{"compound": "Al,Sc-codoped polar orthorhombic (Pca2_1) HfO2 with Al on 6.25% and Sc on 6.25% of the cation sites and compensating vacancies on 3.12% of the O sites", "system": "fully relaxed, single Hf28Al2Sc2O62 SQS", "method": "r2SCAN+rVV10", "ECN(Al)": 5.4, "d_mean(Al), bond length [Å]": 1.919, "ECN(Hf)": 6.5, "d_mean(Hf), bond length [Å]": 2.120, "ECN(Sc)": 6.4, "d_mean(Sc), bond length [Å]": 2.137}
{"compound": "OH-terminated amorphous SiO2 (4.1 OH nm⁻²)", "system": "reaction O-H* + Ru(EtCp)2 → O-Ru(EtCp)* + EtCpH (Ru(EtCp)2 = bis(ethylcyclopentadienyl)ruthenium) at a full inhibitor layer of (3-aminopropyl)triethoxysilane (bound by APTES + H* → SiC7H18NO2* + C2H6O; 1.4 per nm²), supercell area of 1.45 nm²", "method": "HSE06-D3(BJ)//r2SCAN+rVV10", "remark": "not checked against measurements; an unconfirmed saddle; one patch of a glass that a learned potential made; the slab has a lower form", "energy of the transition state with respect to the separated reactants [eV]": 1.96, "activation barrier relative to the adsorbed state [eV]": 2.85}
{"compound": "electron-impact dissociative attachment of GeH2(CF3) gas forming GeH(CF3) and H⁻", "method": "r2SCAN-D4//ωB97X-D3(BJ)", "remark": "not checked against measurements", "thermodynamic threshold (T = 0 K) [eV]": 1.79}
{"compound": "wurtzite AlN with B on 12.5% of the cation sites and Y on 12.5% of the cation sites", "system": "stress-free, one quasi-random Al36B6Y6N48 cell, uniform polarization reversal through the layered hexagonal structure", "method": "r2SCAN+rVV10", "Ps = ΔP/2 along the c axis [μC cm⁻²]": 130.4, "average anion displacement relative to the cations [Å]": 1.182, "path-averaged Z* per anion [e]": -2.98}
{"compound": "O3 adsorbed on Ir(111) precovered with 1.9 (MeCp) per nm²", "system": "1.61 nm² cell", "method": "RPBE//rev-vdW-DF2", "remark": "the same calculation in rev-vdW-DF2 missed its lab check on clean surfaces; includes a transfer of charge that depends on the cell, and is probably overstated; an adsorbed state may be short-lived; only a state on top of the layer, and a chemisorbed one may have been missed; it may split as it lands", "ΔE_ads (negative for stable adsorption) [eV]": -0.50}
{"compound": "amorphous oxide of In and Zn in the atomic ratio 1:2", "system": "metal with a share of the trapped electrons at interstitial H (charge -1; with two electrons trapped on metals)", "method": "HSE06 on r2SCAN geometries", "remark": "such values missed their lab check; a learned potential made the glass; most sites may ionize in a larger cell; most sites are probably less stable than at charge +1", "mean absolute ⁶⁷Zn quadrupolar coupling constant C_Q over 4 sites where that atom is Zn [MHz]": 18.5, "lowest absolute value of C_Q(⁶⁷Zn) across 4 Zn-occupied sites [MHz]": 15.6, "greatest magnitude of C_Q = e²qQ/h for ⁶⁷Zn among 4 sites where the species is Zn [MHz]": 23.4, "SD (1σ) of abs(C_Q) for ⁶⁷Zn over 4 Zn sites [MHz]": 3.5}
{"compound": "solid C8H18Si2 (SMILES C[Si](C)(C)C#C[Si](C)(C)C)", "system": "molecular crystal, SG P21/c, 2 f.u./primitive cell", "method": "PBE0-D4//rev-vdW-DF2", "remark": "the same calculation in rev-vdW-DF2 missed its lab check on differences between like compounds", "electronic sublimation energy (no vibrational corrections) [kJ mol⁻¹]": 76.3, "latent heat of sublimation at 298 K [kJ mol⁻¹]": 70.4, "dispersion component (D4) of the static energy of sublimation [kJ mol⁻¹]": 82.5}
{"compound": "model W native-oxide surface (amorphous WO3, 4.1 OH sites/nm²) with respect to amorphous SiO2 (4.1 OH sites/nm²)", "system": "initial uptake of MoCl5 after the inhibitor (dimethylamino)trimethylsilane (100 Pa; a layer with a one-molecule gap in each cell wherever it stays), precursor partial pressure 10 Pa", "method": "transition-state theory on optB88-vdW//r2SCAN+rVV10 (no better than guessing on published processes)", "remark": "r2SCAN+rVV10 missed its lab check on sticking probabilities; first steps on ideal surfaces, not a film's selectivity; one patch of a glass that a learned potential made; the limits are for a further step that takes 1 s or no time; the slab has a lower form; this approach missed its lab check on selectivity; uptake on oxidised W is rough", "lower bound on log₁₀(r_W,ox/r_SiO2) for oxidized W at 250 °C": -2.5, "upper bound of the log10 uptake-rate ratio of oxidised W to SiO2 at 250 °C": 5.6}